Simulation summary

[TASK] Mg2TeS [P-4m2, tetragonal]: calculated VBM–CBM gap = 3.47 eV